Simulation summary

Q: What does PBEsol give for SrPtIn (001) [P2<sub>1</sub>3, cubic] (7.0 Å thick film)?
A: The work function is 3.82 eV.

Q: What does HSE06 give for a Si-on-P substitution in LaCrP<sub>2</sub>O<sub>8</sub> [P-3, trigonal] (1-in-6 replacement)?
A: The computed widest gap near the Fermi level is 4.322 eV, the computed gap between filled and empty levels is 0.497 eV, the net spin moment of the cell is 8 μB and the largest spin moment on one atom is 2.355 μB.

Q: What does r2SCAN give for AgSnInSe<sub>3</sub> [Cmcm, orthorhombic]?
A: The computed band gap is 0.91 eV.

Task: estimate the MACE-MPA-0 (machine-learned potential) result for the neutral H interstitial in ScInTe<sub>2</sub> [R3m, rhombohedral] (28-site supercell, all Δμ = 0 relative to the elemental phases).
Answer: defect formation energy 0.45 eV

Task: estimate the HSE06 result for SnPb5S3Se3 [Cm].
Answer: median energy of the optical transitions 3.151 eV

Task: estimate the r2SCAN result for a neutral Hf vacancy in HfSiS [P4/nmm] (24-atom cell).
Answer: computed gap between filled and empty levels 0.000 eV

Task: estimate the r²SCAN+SOC result for the neutral H interstitial in Pt<sub>5</sub>AlSn [P4/mmm, tetragonal] (28-site supercell, all Δμ = 0 relative to the elemental phases) (remark: doubtful: it includes the strain energy of another functional's geometry).
Answer: defect formation energy 0.05 eV

Q: What does HSE06 give for Rh<sub>2</sub>AgZn<sub>3</sub> (010) [Cmmm, orthorhombic] (6.3 Å thick film)?
A: The work function is 4.65 eV.

Task: estimate the vdW-DF3-opt2 result for a neutral missing Co atom (7-fold site) in Nb<sub>4</sub>Co<sub>5</sub>Sb<sub>5</sub> [I-4, tetragonal] (supercell size: 28 atoms).
Answer: computed widest gap near the Fermi level 0.677 eV and computed gap between filled and empty levels 0.000 eV

Task: estimate the r2SCAN result for a Ga-on-Ni substitution (site 5 of 5) in MnFe<sub>2</sub>Pt<sub>2</sub>Ni<sub>5</sub> [P4mm, tetragonal] (dopant: Ga, 10%).
Answer: density of states within about 0.4 eV of the Fermi level 0.784 states/eV per atom, spin polarisation near the Fermi level -53.87 %, net spin moment of the cell 26.16 μB and largest spin moment on one atom 3.573 μB

Task: estimate the vdW-DF-C09 result for KGeF<sub>2</sub>Cl (010) [P2<sub>1</sub>/m, monoclinic] (5.9 Å thick film).
Answer: ionization energy 6.07 eV

Q: What does HISS+SOC give for BaLaAgS<sub>3</sub> (010) [P2<sub>1</sub>/m, monoclinic] (8.5 Å thick film)?
A: The computed band gap is 3.11 eV.